Calculated properties

dissociative electron attachment to gas-phase N₂H₂ giving N₂H⁻ (a weakly bound complex of fragments) + H, parent molecule: diazene by ωB97M-V//ωB97X-D3(BJ) (remark: not checked against measurements) -> thermochemical reaction threshold ΔE(0 K) 1.53 eV
F-terminated amorphous HfO₂ (6.7 F nm⁻²), C atom (bonded to 3 H and Si; one of 3 alike) of intact adsorbed SiMe3(NMe2), coverage 0.84 × 10¹⁴ cm⁻² by PBEsol ΔSCF on r²SCAN+rVV10 geometries (remark: its lab check passed, but had no case like this; one small patch, and a learned potential made the glass; the surface is metastable, as it has a lower form) -> C 1s binding energy (referenced to the vacuum level of the adsorbate-free surface, calibrated to one measured line) 290.24 eV
gaseous Ti(NCO)(OMe)3, name: (isocyanato)trimethoxotitanium by ωB97M-V//ωB97X-D3(BJ) -> ΔE for cation relaxation from the neutral equilibrium structure -0.58 eV, energy change of the anion on relaxation from the neutral geometry -1.03 eV
bilayer of a-Al₂O₃ on top of a-InGa₃Zn₂O₈, O atom (bonded to 3 Al at 1.77 to 2.01 Å; 4.1 Å from the defect's centre; 4.1 Å into the amorphous Al2O3 from the interface) at an O vacancy (charge +2; 5.2 Å into the amorphous Al2O3 from the interface) in a stack by r²SCAN ΔSCF on HSE06 geometries (remark: atoms' shifts narrowly missed their lab check; one small model of the interface; includes this model's interface dipole) -> O 1s binding energy shift relative to the average inside the defect-free amorphous InGa₃Zn₂O₈ 0.69 eV
a-Al₂O₃ surface, OH coverage 7.2 nm⁻², etch step *Al + *OH + HCl(g) → *Al-Cl + H2O(g) (HCl turning OH into H2O), periodic surface cell, 1.11 nm² in area by RPBE//r²SCAN+rVV10 (remark: not checked against measurements; one patch of a glass that a learned potential made; the surface is metastable, as it has a lower form) -> net reaction energy including product desorption, relative to the separated reactants -0.41 eV, reaction energy to the adsorbed products, referenced to the separated reactants, excluding desorption -0.27 eV, ΔE_des of the gaseous product -0.14 eV
anatase TiO₂ supercell of 8 formula units with 2 Ti replaced by In and 2 H added interstitially, stress-free P1 cell, most stable atomic arrangement found, axes from the ideal anatase lattice (a ≤ b), evaluated for a single domain at 0 K with strain clamped by DFT (LDA) (remark: the same calculation in r2SCAN+rVV10 missed its lab check) -> differential permittivity along b averaged over fields from −1 to +1 MV/cm 48.5, ΔPb at 1 MV/cm (stiffer polarity) 4.17 μC/cm2, energy-storage density W at E = 1 MV/cm (E ∥ b, stiffer polarity) 2.06 J/cm³, field-induced polarization at 1 MV/cm along b in the softer sense 4.23 μC/cm2, b-axis energy storage density (ESD) at 1 MV/cm in the softer sense 2.09 J/cm³
amorphous indium-zinc oxide (1:5 In:Zn), In atom (bonded to 4 O; to 6 O without the defect; 2.59 Å from the defect) at an O vacancy (charge 0; the missing O was bonded to 3 In and 2 Zn; nearest metals In at 1.5 Å, Zn at 2.2 Å, Zn at 2.3 Å, In at 2.6 Å and In at 2.6 Å) by HSE06 on r²SCAN geometries (remark: such values missed their lab check, which had only other elements; a learned potential made the glass) -> ¹¹⁵In C_Q 109 MHz
dissociative electron ionisation of an isolated SiCl(OSiH₃) molecule giving neutral Si(OSiH₃), Cl⁺ and 2 outgoing electrons by ωB97M-V//ωB97X-D3(BJ) (remark: not checked against measurements) -> thermochemical reaction threshold ΔE(0 K) 17.75 eV
the aqueous cleavage of the Si-C bond of SiF3-CH3 (a cluster model of a low-k organosilicate) by F⁻, 4 further explicit waters, etchant at 1 mol/L, associative path by ωB97M-V/SMD//B3LYP-D4 (remark: this method missed its lab check; no saddle was found, so a constrained structure stands in for it) -> electronic energy of the Si–F bond-forming first transition state with respect to the separated reactants -22.3 kJ/mol
Al in place of Hf at the 180° domain wall on (010) in polar orthorhombic (Pca21) HfO2, with the tetragonal pattern kept and the polar layers in register, charge -1, defect at (0, 0, 0) of the non-polar parent's cell, one defect per 53 Å² of wall by LDA on r²SCAN+rVV10 geometries (remark: not checked against measurements; uncorrected for its images' field, which can attract the wall) -> absolute difference in defect energy between the two domains 0.001 eV
yttrium-doped wurtzite GaN (33.3% of cation sites), (0001) thin film under -3% biaxial strain, one quasirandom Ga₃₂Y₁₆N₄₈ supercell by r²SCAN+rVV10 -> crystal volume per cation-sublattice site 25.72 Å3, axial ratio c/a 1.659, mean internal coordinate u 0.3755, σ∥ (mean in-plane stress, tensile positive) -7.1 GPa
substrate-free ZrO₂ film 5 cation layers thick, cut parallel to the (1̄11) plane of the monoclinic P21/c crystal, εxx = εyy = -3%, clean slab by r²SCAN+rVV10 (remark: not checked against measurements) -> out-of-plane distance between metal-ion layers 1 and 2, numbered from each free surface and averaged over the two 3.215 Å, out-of-plane distance between metal-ion layers 2 and 3, numbered from each free surface and averaged over the two 3.210 Å
rutile cell of 8 TiO₂ formula units in which 1 Be and 2 Ta occupy Ti sites, most stable configuration found, cell and ions fully relaxed, Cm symmetry by DFT (LDA) (remark: not checked against measurements; the rutile cell is partly reconstructed) -> calculated band-gap energy 2.4 eV
Ni_6 cluster adsorbed on Al(111), lowest-energy 3D or upright configuration by r²SCAN+rVV10 -> shortest Ni-Ni distance in the cluster 2.37 Å, distance to the nearest surface Al atom 2.23 Å, cluster-projected net spin moment, Hirshfeld scheme 0.6 Bohr magnetons, energy to detach the cluster from the support with its shape held frozen (positive if bound) 13.01 eV
α-cristobalite SiO₂(101) at a single-silanol coverage of 4.9 groups/nm², etch step (*CH2)2(*O)SiF + HCl(g) → (*CH2)2SiClF + *OH (HCl breaking the Si-O back bond; CH2 in place of two of the site's O neighbours), simulation box with 1.63 nm² in-plane area by r²SCAN+rVV10 (remark: the saddle covers only a later part of the step; the saddle covers only part of the step; charges from the smooth valence density) -> Σq_Bader (gas-derived atoms, TS) -0.02 e
scandium-doped wurtzite GaN (16.7% of cation sites), (0001) thin film under -3% biaxial strain, one quasirandom Ga₄₀Sc₈N₄₈ supercell by r²SCAN+rVV10 (remark: not checked against measurements) -> kt2 (electromechanical coupling) 0.9 %
free-standing (110) slab of tetragonal (P42/nmc) Hf₀.₅Zr₀.₅O₂ with 6 cation layers, Miller indices referred to a 3.6 × 3.6 × 5.2 Å cell, alternating Hf and Zr planes, 1 H₂O adsorbed per 26 Å² cell on each surface by r²SCAN+rVV10 (remark: not checked against measurements; it may have no barrier to the lower form; only metastable) -> average cation Bader charge in cation layer 1 from the surface (averaged over both surfaces) 2.65 e, average cation Bader charge in cation layer 2 from the surface (averaged over both surfaces) 2.67 e, average cation Bader charge in cation layer 3 from the surface (averaged over both surfaces) 2.67 e
RhH(PF₃)₄ adsorption on Si-terminated MnP-type RhSi(011), axes ordered b < a < c by detailed balance with unit sticking on rev-vdW-DF2 (remark: this method missed its lab check on binding energies) -> log10 k_des(200 °C) in s⁻¹ 11.2, log10 k_des(300 °C) in s⁻¹ 12.3, log10 k_des(400 °C) in s⁻¹ 13.0
gas-phase reaction Ir(C5Me5)(chd) → Ir(C5Me5) + chd, chd: 1,3-cyclohexadiene by ωB97M(2)//PBE0-D3(BJ) (remark: not checked against measurements) -> bond dissociation enthalpy at 298 K 489.2 kJ/mol
Ir(CO)₂⁻ formation from gaseous Ir(CO)₂(NO) by electron-induced dipolar dissociation with loss of NO⁺ by B2GP-PLYP-D3(BJ)//ωB97X-D3(BJ) (remark: not checked against measurements) -> thermochemical reaction threshold ΔE(0 K) 9.25 eV
(101̄4) surface of NiCl₂, reaction Ni(C2H5)* + Cl* + C2H6(g) → Ni(C2H5)2* + HCl(g) at a top Ni atom (originally bonded to 5 Cl), periodic surface cell, 1.44 nm² in area by HSE06-D3(BJ)//r²SCAN+rVV10 (remark: not checked against measurements; another spin state is close in energy; includes a rearrangement of the surface) -> ΔE of ligand uptake 2.30 eV
porous organosilica glass (SiCOH) with Me/Si = 2/3 (simulation cell: Si₂₇C₁₈O₄₅H₅₄), reaction Si-CH3 + H2O → Si-OH + CH4 of one molecule with one Si-CH3 bond, single site chosen for a low-energy transition state: bond length 1.84 Å, Si under attack with 3 O and 1 C neighbors, departing C with 3 H and 1 Si neighbors and angles to the bond of 110°, 111° and 111° by transition-state theory on r²SCAN+rVV10 (remark: not checked against measurements; the glass is a bond-switching model; includes a lasting rearrangement of the glass; no tunnelling or back reaction) -> log10 of the reaction rate per bond in s⁻¹ at 400 °C, in equilibrium with the gas at 1 bar -6.3, log10 of the reaction rate per bond in s⁻¹ at 900 °C, in equilibrium with the gas at 1 bar -1.2
diamond-cubic Ge, Va_Ge-Va_Ge complex, at the measured lattice, charge -1, spin 1/2, about Cs symmetry, nucleus: Ge with 4 Ge at 2.45 to 2.50 Å, 2.5 Å from the atom with the most spin, mean of 2 alike, the higher in isotropic coupling's size of 2 such by PBEsol on HSE06 geometries (remark: this charge is never the stable one; another electronic state than HSE06's; may be spin-contaminated; the isotropic part lacks core polarization) -> isotropic ⁷³Ge hyperfine constant -11.2 MHz, uniaxial part (A∥ − A_iso)/2 of the Ge-73 hyperfine tensor -1.99 MHz
gas-phase dissociative electron attachment e⁻ + Ge(OH)(OtBu) → Ge(OtBu) + OH⁻ by PBE0-D3(BJ)//ωB97X-D3(BJ) (remark: not checked against measurements) -> thermochemical reaction threshold ΔE(0 K) 2.79 eV
the gas-phase ion-pair formation e⁻ + PO(OMe) → P(OMe)⁺ + O⁻ + e⁻ by PBE0-D3(BJ)//ωB97X-D3(BJ) (remark: not checked against measurements) -> thermochemical reaction threshold ΔE(0 K) 13.53 eV
Cl on O's site in amorphous In-Ga-Zn oxide (In:Ga:Zn = 1:3:6), Fermi level at the conduction band minimum, against ½Cl2 and ½O2 by hybrid DFT (HSE06) (remark: a learned potential made the glass; not checked against measurements) -> standard deviation of the formation energy over sites, charge state +1 0.73 eV
clean W(110), TiCl4 adsorbed, 1.13 nm² of surface per supercell by rev-vdW-DF2//r²SCAN+rVV10 (remark: this method missed its lab check on desorption) -> ΔE_ads for the molecularly adsorbed state (negative = stable) -3.39 eV
wurtzite Al₀.₇₅Sc₀.₂₅N doped with Zr (6.25% of cation sites), charge-compensated by cation vacancies (2.08% of cation sites), film orientation (0001), 0% biaxial strain, single quasi-random Al₃₂Sc₁₂Zr₃N₄₈ supercell, mono-domain by r²SCAN+rVV10 (remark: not checked against measurements) -> elastic modulus C11 303 GPa, elastic modulus C12 154 GPa, elastic modulus C13 127 GPa, elastic modulus C33 220 GPa, elastic modulus C44 106 GPa
B20 RuSi, Br_Si center by DD-RSH-CAM -> closest bromine–ruthenium distance, charge state +1 2.37 Å, distance of the Br atom from the lattice site, charge +1 0.09 Å, closest bromine–ruthenium distance, charge state 0 2.37 Å, distance of the Br atom from the lattice site, charge 0 0.13 Å
gaseous PMe2(NCO)⁻, doublet, in loosely held pieces, anion of: (isocyanato)dimethylphosphine by ωB97X-D3(BJ) (remark: the ion is at best metastable) -> E_ZPE 2.352 eV
O at an interstitial site in a-Ga₂O₃, site hosting a peroxo group at defect charge 0, each O bound to two Ga (1.95, 2.10 Å for one and 1.93, 2.01 Å for the other), Fermi level at the bottom of the conduction band, with respect to 1/2 O₂ by HISS (remark: a learned potential made the glass; not checked against measurements, and a related check on crystals missed; one site in one model) -> E_f (q = 0) 0.83 eV, E_f (q = -2) -3.31 eV
the second intermediate in the aqueous cleavage of the Si-N bond of Si(NH2)3-NHSi(CH3)3 (a cluster model of SiCN) by HF, 3 further explicit waters, etchant at 1 mol/L, associative path; at this point: adduct by ωB97M-V/SMD//B3LYP-D4 -> Si(central)–N(leaving) Wiberg index 0.55, central Si atomic charge (IAO) 1.78 e, leaving N atom charge (IAO) -0.97 e, WBI(Si–F, new bond) 0.50